Relaxed structures from a DFT study of MoBr4 adsorbed on Si-terminated tetragonal MoSi2(112) precovered with 4.0 N(CH3)2 per nm²

They can include metastable forms and reference structures, such as a clean host or a free molecule. Learned potentials proposed many of the starting structures, and made any amorphous part.

A slab (Br4C10H30Mo25N5Si60), relaxed in rev-vdW-DF2 with the first 48 atoms held:
134
Lattice="12.8556 0 0 -3.222 9.6417 0 0 0 30" pbc="T T F"
Si 3.178 3.18 6
Si 9.606 3.18 6
Si -0.039 6.394 6
Si 6.389 6.394 6
Si 3.172 9.608 6
Si 9.6 9.608 6
Si 5.609 2.397 6.673
Si 12.036 2.397 6.673
Si 2.392 5.611 6.673
Si 8.82 5.611 6.673
Si -0.825 8.825 6.673
Si 5.603 8.825 6.673
Mo 1.581 1.583 7.321
Mo 8.009 1.583 7.321
Mo 4.793 4.797 7.321
Mo 11.22 4.797 7.321
Mo 1.576 8.011 7.321
Mo 8.004 8.011 7.321
Si 3.982 0.769 7.968
Si 10.41 0.769 7.968
Si 0.765 3.983 7.968
Si 7.193 3.983 7.968
Si 3.977 7.197 7.968
Si 10.404 7.197 7.968
Si 3.196 3.199 8.641
Si 9.624 3.199 8.641
Si -0.02 6.413 8.641
Si 6.407 6.413 8.641
Si 3.191 9.627 8.641
Si 9.619 9.627 8.641
Mo 5.597 2.385 9.289
Mo 12.024 2.385 9.289
Mo 2.38 5.599 9.289
Mo 8.808 5.599 9.289
Mo -0.836 8.813 9.289
Mo 5.591 8.813 9.289
Si 1.57 1.571 9.937
Si 7.997 1.571 9.937
Si 4.781 4.785 9.937
Si 11.209 4.785 9.937
Si 1.564 7.999 9.937
Si 7.992 7.999 9.937
Si 4 0.787 10.609
Si 10.428 0.787 10.609
Si 0.784 4.001 10.609
Si 7.212 4.001 10.609
Si 3.995 7.215 10.609
Si 10.423 7.215 10.609
Mo 6.404 6.416 11.226
Mo 3.175 3.196 11.28
Mo 9.624 3.199 11.264
Mo 0.001 6.391 11.287
Mo 3.172 9.632 11.27
Mo 9.623 9.631 11.294
Si 8.82 5.616 11.844
Si -0.747 8.745 11.8
Si 5.609 2.386 11.88
Si 2.401 5.6 11.888
Si 5.61 8.827 11.856
Si 11.993 2.398 12.032
Si 1.521 1.766 12.578
Si 1.645 7.983 12.57
Si 8.057 8.033 12.626
Si 4.79 4.815 12.718
Si 7.982 1.579 12.796
Si 11.221 4.746 12.755
Mo 7.198 4.037 13.101
Mo 4.005 7.233 13.121
Mo 10.43 7.153 13.141
Mo 3.972 0.769 13.164
Mo 10.371 0.751 13.167
Mo 0.857 4.112 13.305
Si 3.214 3.201 13.845
Si 6.347 6.413 13.818
Si -1.842 9.431 13.8
Si 3.134 9.63 13.845
Si 9.551 3.137 13.865
Si -0.072 6.422 13.864
Si 8.704 5.708 14.33
Si 5.595 8.791 14.43
Si 5.51 2.74 14.523
Si 2.573 5.688 14.547
Si 0.522 8.566 14.825
Br 12.001 0.752 15.063
Mo 7.927 7.949 15.217
H 2.427 1.655 15.616
Si 0.101 3.382 15.637
H -1.447 5.806 15.94
H 7.669 1.97 16.072
H 4.647 6.63 16.069
N 5.698 2.699 16.252
N 2.706 5.85 16.268
H 5.731 0.092 16.497
N 11.5 3.774 16.511
N 0.736 8.588 16.539
H 1.48 0.508 16.614
C 1.955 1.509 16.596
H 9.879 5.13 16.556
H 3.844 3.584 16.726
C 10.978 5.112 16.674
Br 7.202 5.835 16.674
C 6.987 2.371 16.836
C 3.856 6.55 16.817
Br 5.922 9.129 16.785
N 0.996 2.55 16.878
H 9.722 2.738 16.939
H 0.775 5.335 16.979
H -1.074 7.586 16.953
H 3.588 7.562 17.15
C 4.784 3.285 17.21
C 1.759 9.371 17.209
C 10.744 2.841 17.343
H 7.46 3.26 17.291
C 1.8 5.503 17.34
H 2.751 1.511 17.356
H 11.195 1.845 17.37
C -0.254 8.083 17.476
Br 9.269 8.242 17.473
H 6.877 1.607 17.629
H 4.541 0.594 17.734
H 5.237 4.182 17.669
H -1.672 5.497 17.693
H 4.261 6.006 17.686
H 2.141 4.606 17.881
H 4.56 2.58 18.034
H 2.267 8.754 17.97
H -0.697 8.915 18.05
H 1.766 6.331 18.064
H 0.189 7.386 18.204
C 0.684 2.585 18.304
H 10.658 3.215 18.381
H 0.176 1.66 18.633
H 0.054 3.446 18.553
H 1.625 2.666 18.878

A slab (Br4C10H30Mo25N5Si60, net moment 2.4 μB), relaxed in rev-vdW-DF2 with the first 48 atoms held:
134
Lattice="12.8556 0 0 -3.222 9.6417 0 0 0 30" pbc="T T F"
Si 3.178 3.18 6
Si 9.606 3.18 6
Si -0.039 6.394 6
Si 6.389 6.394 6
Si 3.172 9.608 6
Si 9.6 9.608 6
Si 5.609 2.397 6.673
Si 12.036 2.397 6.673
Si 2.392 5.611 6.673
Si 8.82 5.611 6.673
Si -0.825 8.825 6.673
Si 5.603 8.825 6.673
Mo 1.581 1.583 7.321
Mo 8.009 1.583 7.321
Mo 4.793 4.797 7.321
Mo 11.22 4.797 7.321
Mo 1.576 8.011 7.321
Mo 8.004 8.011 7.321
Si 3.982 0.769 7.968
Si 10.41 0.769 7.968
Si 0.765 3.983 7.968
Si 7.193 3.983 7.968
Si 3.977 7.197 7.968
Si 10.404 7.197 7.968
Si 3.196 3.199 8.641
Si 9.624 3.199 8.641
Si -0.02 6.413 8.641
Si 6.407 6.413 8.641
Si 3.191 9.627 8.641
Si 9.619 9.627 8.641
Mo 5.597 2.385 9.289
Mo 12.024 2.385 9.289
Mo 2.38 5.599 9.289
Mo 8.808 5.599 9.289
Mo -0.836 8.813 9.289
Mo 5.591 8.813 9.289
Si 1.57 1.571 9.937
Si 7.997 1.571 9.937
Si 4.781 4.785 9.937
Si 11.209 4.785 9.937
Si 1.564 7.999 9.937
Si 7.992 7.999 9.937
Si 4 0.787 10.609
Si 10.428 0.787 10.609
Si 0.784 4.001 10.609
Si 7.212 4.001 10.609
Si 3.995 7.215 10.609
Si 10.423 7.215 10.609
Mo 3.199 9.623 11.247
Mo 3.184 3.198 11.253
Mo 9.63 3.174 11.255
Mo -0.015 6.404 11.265
Mo 6.406 6.412 11.261
Mo 9.601 9.635 11.269
Si 12.021 2.413 11.845
Si 5.595 8.848 11.829
Si 5.617 2.408 11.869
Si 2.399 5.609 11.86
Si 8.826 5.619 11.868
Si -0.818 8.83 11.867
Si 1.621 1.575 12.716
Si 8.017 1.568 12.742
Si 8.013 7.984 12.73
Si 4.78 4.77 12.756
Si 11.227 4.782 12.77
Si 1.577 7.999 12.754
Mo 4.016 0.795 13.111
Mo 7.24 4.002 13.141
Mo 4 7.218 13.127
Mo 10.435 7.213 13.128
Mo 10.452 0.803 13.245
Mo 0.819 4.037 13.187
Si 9.624 3.164 13.822
Si -3.164 9.531 13.843
Si 3.18 9.579 13.815
Si 3.218 3.136 13.854
Si 6.428 6.261 13.859
Si -0.036 6.379 13.857
Si 5.838 8.522 14.236
Si -0.508 2.269 14.293
Si 5.815 2.29 14.478
Si 9.098 5.52 14.502
Si 2.58 5.614 14.507
Si -0.548 8.731 14.487
N 6.53 9.551 15.509
H 8.092 1.217 15.723
H 8.156 8.208 15.785
H 1.939 1.285 16.076
N 5.732 2.264 16.225
N 9.055 5.537 16.231
N 2.591 5.648 16.244
N -0.581 8.938 16.219
C 8.881 0.766 16.334
H 5.396 4.346 16.311
H 3.931 7.264 16.339
H 5.817 0.162 16.446
H 7.764 3.883 16.409
H 1.339 3.976 16.439
H 10.379 7.162 16.37
C 7.563 8.93 16.363
H 0.227 7.056 16.687
H 11.448 0.064 16.774
C 1.969 0.451 16.796
H 9.477 1.566 16.79
C 5.227 3.441 16.913
C 5.569 1.064 17.026
C 8.265 4.63 17.04
C 9.858 6.448 17.025
C 3.392 6.583 17.015
H 0.93 0.212 17.099
H 8.423 0.168 17.142
H 4.139 3.347 17.093
C 1.808 4.745 17.066
Br 11.692 2.993 17.185
C -0.09 7.98 17.192
H 7.081 8.401 17.207
H 4.53 0.961 17.385
H 7.497 5.185 17.612
H 1.008 5.275 17.616
H 10.609 5.891 17.615
H 4.131 6.049 17.644
H 2.496 0.802 17.701
H 9.228 7.016 17.738
H 2.757 7.187 17.69
H 0.781 8.384 17.743
H 8.904 4.1 17.769
H 2.44 4.244 17.823
H 6.232 1.101 17.912
H 5.725 3.567 17.891
H -0.86 7.726 17.941
Mo 11.406 2.438 19.557
Br 12.512 0.323 19.959
Br 9.087 1.98 20.057
Br -0.561 4.462 20.538

A slab (Br4C10H30Mo25N5Si60, net moment 2.2 μB), relaxed in rev-vdW-DF2 with the first 48 atoms held:
134
Lattice="12.8556 0 0 -3.222 9.6417 0 0 0 30" pbc="T T F"
Si 3.178 3.18 6
Si 9.606 3.18 6
Si -0.039 6.394 6
Si 6.389 6.394 6
Si 3.172 9.608 6
Si 9.6 9.608 6
Si 5.609 2.397 6.673
Si 12.036 2.397 6.673
Si 2.392 5.611 6.673
Si 8.82 5.611 6.673
Si -0.825 8.825 6.673
Si 5.603 8.825 6.673
Mo 1.581 1.583 7.321
Mo 8.009 1.583 7.321
Mo 4.793 4.797 7.321
Mo 11.22 4.797 7.321
Mo 1.576 8.011 7.321
Mo 8.004 8.011 7.321
Si 3.982 0.769 7.968
Si 10.41 0.769 7.968
Si 0.765 3.983 7.968
Si 7.193 3.983 7.968
Si 3.977 7.197 7.968
Si 10.404 7.197 7.968
Si 3.196 3.199 8.641
Si 9.624 3.199 8.641
Si -0.02 6.413 8.641
Si 6.407 6.413 8.641
Si 3.191 9.627 8.641
Si 9.619 9.627 8.641
Mo 5.597 2.385 9.289
Mo 12.024 2.385 9.289
Mo 2.38 5.599 9.289
Mo 8.808 5.599 9.289
Mo -0.836 8.813 9.289
Mo 5.591 8.813 9.289
Si 1.57 1.571 9.937
Si 7.997 1.571 9.937
Si 4.781 4.785 9.937
Si 11.209 4.785 9.937
Si 1.564 7.999 9.937
Si 7.992 7.999 9.937
Si 4 0.787 10.609
Si 10.428 0.787 10.609
Si 0.784 4.001 10.609
Si 7.212 4.001 10.609
Si 3.995 7.215 10.609
Si 10.423 7.215 10.609
Mo 9.626 3.193 11.24
Mo 3.188 3.2 11.25
Mo -0.019 6.408 11.259
Mo 6.408 6.411 11.254
Mo 3.197 9.627 11.256
Mo 9.619 9.627 11.254
Si 12.044 2.409 11.843
Si 5.608 2.414 11.874
Si 2.402 5.617 11.866
Si 8.824 5.618 11.864
Si -0.822 8.836 11.867
Si 5.605 8.829 11.867
Si 1.593 1.57 12.749
Si 8.023 1.572 12.735
Si 4.785 4.771 12.791
Si 11.21 4.786 12.751
Si 1.576 8.008 12.764
Si 8.001 8 12.754
Mo 4.016 0.798 13.122
Mo 10.448 0.798 13.136
Mo 7.24 4.013 13.136
Mo 4 7.216 13.135
Mo 10.425 7.213 13.129
Mo 0.807 4.029 13.17
Si 3.188 3.133 13.848
Si 9.606 3.142 13.825
Si 6.397 6.345 13.833
Si -0.053 6.378 13.842
Si 3.203 9.568 13.838
Si 9.628 9.552 13.849
Si -0.716 2.365 14.299
Si 5.853 2.301 14.472
Si 2.524 5.636 14.504
Si 8.985 5.564 14.488
Si 5.832 8.692 14.474
Si -0.625 8.75 14.47
H 8.129 1.025 16.234
H 1.604 1.167 16.169
N 5.7 2.354 16.212
H 5.628 4.465 16.229
N 9.079 5.471 16.214
N 2.454 5.649 16.239
N 5.853 8.774 16.216
N -0.65 8.931 16.208
H 1.01 4.13 16.33
H 10.361 7.131 16.332
H 7.894 3.736 16.405
H 3.887 7.183 16.42
H 5.538 0.269 16.503
H 6.838 6.932 16.526
H 0.57 7.265 16.581
C 1.724 0.292 16.828
C 5.279 3.607 16.822
C 8.632 0.326 16.919
H 4.174 3.66 16.878
C 5.264 1.213 16.997
C 8.46 4.441 17.029
C 1.618 4.745 17.006
C 9.939 6.351 16.982
H 4.168 1.22 17.137
C 3.294 6.509 17.055
C 6.581 7.854 17.069
C 0.011 8.034 17.134
H -2.508 9.54 17.064
Br 11.752 2.488 17.296
H 9.479 0.859 17.386
H 10.771 5.778 17.437
H 7.524 8.306 17.437
H 9.227 3.875 17.586
H 2.224 4.07 17.643
H 7.921 0.053 17.721
H 0.936 5.299 17.679
H 3.985 5.912 17.68
H 2.68 7.122 17.741
H 2.17 0.643 17.777
H 5.681 3.694 17.847
H 7.773 4.89 17.772
H 9.379 6.838 17.803
H -0.706 7.532 17.809
H 0.728 8.585 17.774
H 5.741 1.235 17.994
H 5.975 7.585 17.957
Mo 11.725 2.142 19.715
Br 9.112 9.48 20.044
Br 9.509 2.575 20.539
Br 0.407 3.686 20.724

A slab (Br4C10H30Mo25N5Si60, net moment 2.2 μB), relaxed in rev-vdW-DF2 with the first 48 atoms held:
134
Lattice="12.8556 0 0 -3.222 9.6417 0 0 0 30" pbc="T T F"
Si 3.178 3.18 6
Si 9.606 3.18 6
Si -0.039 6.394 6
Si 6.389 6.394 6
Si 3.172 9.608 6
Si 9.6 9.608 6
Si 5.609 2.397 6.673
Si 12.036 2.397 6.673
Si 2.392 5.611 6.673
Si 8.82 5.611 6.673
Si -0.825 8.825 6.673
Si 5.603 8.825 6.673
Mo 1.581 1.583 7.321
Mo 8.009 1.583 7.321
Mo 4.793 4.797 7.321
Mo 11.22 4.797 7.321
Mo 1.576 8.011 7.321
Mo 8.004 8.011 7.321
Si 3.982 0.769 7.968
Si 10.41 0.769 7.968
Si 0.765 3.983 7.968
Si 7.193 3.983 7.968
Si 3.977 7.197 7.968
Si 10.404 7.197 7.968
Si 3.196 3.199 8.641
Si 9.624 3.199 8.641
Si -0.02 6.413 8.641
Si 6.407 6.413 8.641
Si 3.191 9.627 8.641
Si 9.619 9.627 8.641
Mo 5.597 2.385 9.289
Mo 12.024 2.385 9.289
Mo 2.38 5.599 9.289
Mo 8.808 5.599 9.289
Mo -0.836 8.813 9.289
Mo 5.591 8.813 9.289
Si 1.57 1.571 9.937
Si 7.997 1.571 9.937
Si 4.781 4.785 9.937
Si 11.209 4.785 9.937
Si 1.564 7.999 9.937
Si 7.992 7.999 9.937
Si 4 0.787 10.609
Si 10.428 0.787 10.609
Si 0.784 4.001 10.609
Si 7.212 4.001 10.609
Si 3.995 7.215 10.609
Si 10.423 7.215 10.609
Mo 9.626 3.193 11.24
Mo 3.188 3.201 11.25
Mo -0.019 6.409 11.259
Mo 6.408 6.411 11.253
Mo 3.196 9.628 11.256
Mo 9.618 9.627 11.255
Si 12.044 2.408 11.843
Si 5.608 2.414 11.874
Si 2.403 5.616 11.864
Si 8.823 5.618 11.865
Si -0.821 8.834 11.868
Si 5.606 8.829 11.866
Si 1.593 1.572 12.747
Si 8.023 1.572 12.733
Si 11.21 4.787 12.75
Si 4.783 4.771 12.794
Si 1.575 8.009 12.766
Si 8.001 8 12.755
Mo 4.014 0.798 13.124
Mo 10.448 0.799 13.138
Mo 7.24 4.013 13.136
Mo 4 7.218 13.132
Mo 10.424 7.212 13.13
Mo 0.807 4.03 13.169
Si 9.605 3.144 13.825
Si 6.397 6.345 13.831
Si -0.056 6.383 13.841
Si 3.201 9.57 13.838
Si 9.629 9.555 13.848
Si 3.185 3.135 13.85
Si -0.724 2.374 14.299
Si 5.851 2.303 14.471
Si 8.988 5.562 14.494
Si 2.511 5.653 14.498
Si 5.823 8.695 14.468
Si -0.65 8.766 14.475
H 8.151 1.043 16.225
H 1.519 1.127 16.209
N 5.697 2.359 16.212
H 5.626 4.469 16.224
N 9.083 5.464 16.22
N 2.443 5.673 16.231
N 5.835 8.773 16.211
N -0.67 8.925 16.216
H 0.965 4.188 16.32
H 10.372 7.12 16.337
H 7.901 3.727 16.414
H 3.893 7.192 16.414
H 5.538 0.274 16.507
H 6.763 6.904 16.525
H 0.621 7.306 16.553
C 5.268 3.612 16.814
C 1.695 0.26 16.865
C 8.667 0.349 16.905
H 4.162 3.666 16.857
C 5.249 1.218 16.992
C 8.46 4.438 17.037
C 1.604 4.771 16.995
C 9.939 6.348 16.989
C 3.299 6.517 17.048
H 4.15 1.221 17.11
C 6.554 7.843 17.06
C 0.03 8.038 17.122
H -2.515 9.474 17.14
H 9.541 0.873 17.33
Br 11.772 2.517 17.346
H 7.522 8.266 17.395
H 10.762 5.775 17.46
H 9.226 3.879 17.605
H 2.207 4.066 17.6
H 7.979 0.105 17.737
H 0.953 5.327 17.697
H 3.988 5.908 17.664
H 2.695 7.13 17.743
H 2.166 0.632 17.793
H 5.656 3.7 17.845
H 7.766 4.89 17.772
H 9.372 6.846 17.8
H -0.665 7.489 17.785
H 0.721 8.605 17.774
H 5.706 1.246 17.999
H 5.964 7.611 17.967
Mo -0.697 2.201 19.733
Br 8.4 9.535 20.134
Br 1.592 2.68 20.294
Br 10.722 3.713 20.924

A slab (Br4C10H30Mo25N5Si60, net moment 2.2 μB), relaxed in rev-vdW-DF2 with the first 48 atoms held:
134
Lattice="12.8556 0 0 -3.222 9.6417 0 0 0 30" pbc="T T F"
Si 3.178 3.18 6
Si 9.606 3.18 6
Si -0.039 6.394 6
Si 6.389 6.394 6
Si 3.172 9.608 6
Si 9.6 9.608 6
Si 5.609 2.397 6.673
Si 12.036 2.397 6.673
Si 2.392 5.611 6.673
Si 8.82 5.611 6.673
Si -0.825 8.825 6.673
Si 5.603 8.825 6.673
Mo 1.581 1.583 7.321
Mo 8.009 1.583 7.321
Mo 4.793 4.797 7.321
Mo 11.22 4.797 7.321
Mo 1.576 8.011 7.321
Mo 8.004 8.011 7.321
Si 3.982 0.769 7.968
Si 10.41 0.769 7.968
Si 0.765 3.983 7.968
Si 7.193 3.983 7.968
Si 3.977 7.197 7.968
Si 10.404 7.197 7.968
Si 3.196 3.199 8.641
Si 9.624 3.199 8.641
Si -0.02 6.413 8.641
Si 6.407 6.413 8.641
Si 3.191 9.627 8.641
Si 9.619 9.627 8.641
Mo 5.597 2.385 9.289
Mo 12.024 2.385 9.289
Mo 2.38 5.599 9.289
Mo 8.808 5.599 9.289
Mo -0.836 8.813 9.289
Mo 5.591 8.813 9.289
Si 1.57 1.571 9.937
Si 7.997 1.571 9.937
Si 4.781 4.785 9.937
Si 11.209 4.785 9.937
Si 1.564 7.999 9.937
Si 7.992 7.999 9.937
Si 4 0.787 10.609
Si 10.428 0.787 10.609
Si 0.784 4.001 10.609
Si 7.212 4.001 10.609
Si 3.995 7.215 10.609
Si 10.423 7.215 10.609
Mo 9.623 3.193 11.248
Mo 6.402 6.412 11.24
Mo 3.192 9.623 11.247
Mo 3.199 3.198 11.252
Mo -0.019 6.414 11.257
Mo 9.614 9.629 11.263
Si 5.616 8.832 11.843
Si 5.621 2.392 11.868
Si 12.035 2.411 11.869
Si 2.391 5.618 11.861
Si 8.833 5.618 11.865
Si -0.822 8.832 11.877
Si 4.787 4.792 12.732
Si 1.575 8.002 12.75
Si 1.589 1.577 12.761
Si 7.987 1.585 12.755
Si 11.208 4.781 12.802
Si 8.002 8.004 12.758
Mo 4.015 0.792 13.133
Mo 0.809 4.016 13.143
Mo 7.223 4.024 13.126
Mo 4.007 7.221 13.144
Mo 10.421 7.217 13.134
Mo 10.441 0.806 13.157
Si 3.186 3.148 13.832
Si 9.575 3.168 13.837
Si -0.046 6.373 13.834
Si 6.368 6.377 13.817
Si 3.129 9.602 13.846
Si 9.63 9.591 13.846
Si 5.618 8.886 14.295
Si -0.675 2.406 14.48
Si 5.616 2.556 14.471
Si 2.525 5.582 14.486
Si 8.801 5.732 14.495
Si -0.659 8.754 14.509
N 5.757 2.34 16.2
H 7.865 2.514 16.173
N 11.951 2.469 16.211
N 2.642 5.528 16.217
N 8.642 5.865 16.216
H -0.69 4.571 16.269
H 3.807 7.277 16.312
N -0.678 8.778 16.261
H 11.478 0.42 16.443
H 1.428 0.933 16.367
H 1.565 3.725 16.448
H 6.888 4.696 16.381
H 10.283 7.17 16.357
H 3.721 1.926 16.522
H 0.567 7.087 16.483
H 7.253 0.923 16.713
C 7.068 2.018 16.747
C -1.181 3.761 16.829
H 10.583 3.967 16.839
H 4.82 0.586 16.945
C 11.267 1.394 16.908
H 10.167 1.539 16.901
C 1.78 0.116 17.015
C 4.701 1.69 16.954
C 7.569 5.289 17.007
C 3.46 6.465 16.967
C 9.507 6.729 16.998
C 2.115 4.462 17.052
C 0.016 7.816 17.096
H 4.346 5.96 17.398
H 6.985 6.089 17.499
H 8.923 7.547 17.465
H -2.329 9.297 17.494
H 2.938 3.945 17.58
H 2.393 0.557 17.823
H 7.138 2.338 17.801
H 7.976 4.636 17.803
H 1.43 4.866 17.82
H 9.993 6.164 17.817
H 2.888 6.909 17.803
H -0.687 7.264 17.751
H 0.75 8.322 17.754
H -0.822 3.776 17.873
H 11.6 1.358 17.961
H 4.718 2.031 18.005
Br 5.82 8.648 18.275
Br 9.385 2.458 20.181
Mo 9.777 0.084 20.302
Br 8.885 9.145 20.471
Br 5.295 8.938 22.18

A slab (Br4C10H30Mo25N5Si60, net moment 2 μB), relaxed in rev-vdW-DF2 with the first 48 atoms held:
134
Lattice="12.8556 0 0 -3.222 9.6417 0 0 0 27.5" pbc="T T F"
Si 3.178 3.18 6
Si 9.606 3.18 6
Si -0.039 6.394 6
Si 6.389 6.394 6
Si 3.172 9.608 6
Si 9.6 9.608 6
Si 5.609 2.397 6.673
Si 12.036 2.397 6.673
Si 2.392 5.611 6.673
Si 8.82 5.611 6.673
Si -0.825 8.825 6.673
Si 5.603 8.825 6.673
Mo 1.581 1.583 7.321
Mo 8.009 1.583 7.321
Mo 4.793 4.797 7.321
Mo 11.22 4.797 7.321
Mo 1.576 8.011 7.321
Mo 8.004 8.011 7.321
Si 3.982 0.769 7.968
Si 10.41 0.769 7.968
Si 0.765 3.983 7.968
Si 7.193 3.983 7.968
Si 3.977 7.197 7.968
Si 10.404 7.197 7.968
Si 3.196 3.199 8.641
Si 9.624 3.199 8.641
Si -0.02 6.413 8.641
Si 6.407 6.413 8.641
Si 3.191 9.627 8.641
Si 9.619 9.627 8.641
Mo 5.597 2.385 9.289
Mo 12.024 2.385 9.289
Mo 2.38 5.599 9.289
Mo 8.808 5.599 9.289
Mo -0.836 8.813 9.289
Mo 5.591 8.813 9.289
Si 1.57 1.571 9.937
Si 7.997 1.571 9.937
Si 4.781 4.785 9.937
Si 11.209 4.785 9.937
Si 1.564 7.999 9.937
Si 7.992 7.999 9.937
Si 4 0.787 10.609
Si 10.428 0.787 10.609
Si 0.784 4.001 10.609
Si 7.212 4.001 10.609
Si 3.995 7.215 10.609
Si 10.423 7.215 10.609
Mo 3.202 9.61 11.239
Mo 3.201 3.21 11.255
Mo 9.635 3.169 11.258
Mo -0.018 6.408 11.255
Mo 6.387 6.425 11.275
Mo 9.592 9.628 11.271
Si -0.798 8.821 11.84
Si 5.572 8.85 11.817
Si 5.618 2.415 11.851
Si 12.047 2.398 11.867
Si 2.388 5.619 11.936
Si 8.829 5.616 11.872
Si 8.045 1.577 12.726
Si 8.047 7.987 12.692
Si 1.581 1.567 12.755
Si 4.784 4.788 12.754
Si 11.243 4.784 12.77
Si 1.559 7.992 12.802
Mo 4.02 0.797 13.097
Mo 0.797 3.995 13.13
Mo 7.247 3.998 13.121
Mo 10.438 7.218 13.13
Mo 10.482 0.815 13.267
Mo 3.983 7.241 13.276
Si 6.386 0.008 13.758
Si 3.215 3.073 13.834
Si 9.636 3.174 13.812
Si -0.005 6.388 13.849
Si -3.2 9.593 13.838
Si 6.452 6.238 13.864
Si 5.961 8.51 14.172
Si 5.843 2.308 14.449
Si -0.8 8.847 14.39
Si -0.639 2.435 14.527
Si 9.169 5.505 14.545
Si 2.597 5.24 14.695
N 6.567 9.48 15.514
H 8.191 1.207 15.748
H 8.166 8.097 15.762
H 1.733 1.457 16.047
H -0.949 4.814 16.025
Br 3.528 7.695 16.029
H 6.251 4.564 16.125
N -0.84 9.084 16.109
N 5.808 2.496 16.19
C 8.98 0.738 16.349
N -0.667 2.728 16.252
N 9.199 5.442 16.281
C 7.434 8.636 16.376
H 3.446 1.263 16.459
H 8.294 3.545 16.453
H 4.563 4.175 16.503
H 10.139 7.327 16.476
C 2.447 0.816 16.585
H -0.197 7.145 16.621
C 5.649 3.828 16.677
C -0.488 4.095 16.718
H 5.819 0.467 16.762
H 9.627 1.526 16.761
H 0.585 4.362 16.826
H 6.812 7.91 16.93
H -0.259 0.78 16.955
C -0.15 8.175 17.001
C 8.783 4.301 17.081
C 9.767 6.503 17.102
H 0.915 8.439 17.116
H 7.958 9.257 17.106
H 8.52 0.171 17.175
C 5.814 1.461 17.223
C -0.525 1.77 17.341
Mo 3.169 5.442 17.404
H 9.656 3.835 17.578
H 2.198 0.833 17.656
H 5.853 3.894 17.749
H -0.949 4.213 17.713
H 10.609 6.121 17.706
H 9.011 6.897 17.807
H 4.939 1.543 17.884
H 6.719 1.558 17.851
H 11.403 1.693 17.941
H 8.078 4.617 17.871
H 0.281 2.089 18.019
H -0.613 8.201 18.002
Br 2.84 3.329 18.647
Br 5.159 6.341 18.599
Br 1.57 6.479 18.939

A slab (C10H30Mo24N5Si60), relaxed in rev-vdW-DF2 with the first 48 atoms held:
129
Lattice="12.8556 0 0 -3.222 9.6417 0 0 0 30" pbc="T T F"
Si 3.178 3.18 6
Si 9.606 3.18 6
Si -0.039 6.394 6
Si 6.389 6.394 6
Si 3.172 9.608 6
Si 9.6 9.608 6
Si 5.609 2.397 6.673
Si 12.036 2.397 6.673
Si 2.392 5.611 6.673
Si 8.82 5.611 6.673
Si -0.825 8.825 6.673
Si 5.603 8.825 6.673
Mo 1.581 1.583 7.321
Mo 8.009 1.583 7.321
Mo 4.793 4.797 7.321
Mo 11.22 4.797 7.321
Mo 1.576 8.011 7.321
Mo 8.004 8.011 7.321
Si 3.982 0.769 7.968
Si 10.41 0.769 7.968
Si 0.765 3.983 7.968
Si 7.193 3.983 7.968
Si 3.977 7.197 7.968
Si 10.404 7.197 7.968
Si 3.196 3.199 8.641
Si 9.624 3.199 8.641
Si -0.02 6.413 8.641
Si 6.407 6.413 8.641
Si 3.191 9.627 8.641
Si 9.619 9.627 8.641
Mo 5.597 2.385 9.289
Mo 12.024 2.385 9.289
Mo 2.38 5.599 9.289
Mo 8.808 5.599 9.289
Mo -0.836 8.813 9.289
Mo 5.591 8.813 9.289
Si 1.57 1.571 9.937
Si 7.997 1.571 9.937
Si 4.781 4.785 9.937
Si 11.209 4.785 9.937
Si 1.564 7.999 9.937
Si 7.992 7.999 9.937
Si 4 0.787 10.609
Si 10.428 0.787 10.609
Si 0.784 4.001 10.609
Si 7.212 4.001 10.609
Si 3.995 7.215 10.609
Si 10.423 7.215 10.609
Mo 9.626 3.193 11.236
Mo 3.188 3.201 11.253
Mo -0.019 6.409 11.261
Mo 6.406 6.411 11.254
Mo 3.197 9.625 11.255
Mo 9.619 9.627 11.253
Si 12.046 2.406 11.846
Si 5.607 2.414 11.874
Si 2.401 5.614 11.869
Si 8.824 5.618 11.86
Si -0.821 8.837 11.867
Si 5.605 8.827 11.864
Si 1.593 1.573 12.749
Si 8.024 1.571 12.728
Si 11.209 4.791 12.745
Si 4.785 4.772 12.793
Si 1.574 8.007 12.763
Si 7.999 7.999 12.756
Mo 4.017 0.797 13.122
Mo 10.447 0.798 13.135
Mo 7.241 4.012 13.133
Mo 4 7.215 13.144
Mo 10.423 7.215 13.129
Mo 0.804 4.027 13.175
Si 9.606 3.155 13.812
Si 6.401 6.345 13.834
Si -0.057 6.388 13.844
Si 3.2 9.562 13.835
Si 9.63 9.556 13.843
Si 3.196 3.132 13.853
Si -0.752 2.389 14.297
Si 5.895 2.274 14.47
Si 2.505 5.63 14.51
Si 8.969 5.572 14.479
Si 5.818 8.707 14.466
Si -0.646 8.775 14.471
H 1.626 1.222 16.116
H 8.585 1.239 16.191
N 5.814 2.324 16.22
H 5.626 4.423 16.229
N 9.085 5.465 16.21
N 5.876 8.833 16.216
N -0.657 8.976 16.214
H 0.956 4.101 16.347
N 2.411 5.62 16.25
H 10.284 7.187 16.329
H 7.982 3.675 16.399
H 3.808 7.182 16.443
H 5.867 0.237 16.531
H 6.428 6.829 16.592
H 0.448 7.236 16.608
C 1.807 0.406 16.834
C 9.112 0.512 16.826
C 5.344 3.552 16.841
H 4.24 3.552 16.942
H 10.146 0.888 16.99
C 5.527 1.156 17.032
C 8.628 4.334 16.995
C 1.587 4.703 17.017
C 9.962 6.343 16.957
C 3.245 6.478 17.073
C 6.468 7.819 17.07
C -0.033 8.063 17.149
H 0.823 0.054 17.212
H 4.445 1.058 17.235
H 10.865 5.799 17.301
H 7.532 8.041 17.291
H 9.487 3.737 17.365
H 2.208 4.014 17.624
H 2.361 0.831 17.692
H 0.928 5.253 17.717
H 3.963 5.886 17.673
H 0.745 8.576 17.747
H 8.602 0.478 17.806
H 5.781 3.671 17.849
H 2.628 7.064 17.782
H 8.057 4.678 17.879
H 9.451 6.743 17.855
H -0.766 7.64 17.862
H 6.054 1.231 18.002
H 5.927 7.763 18.035
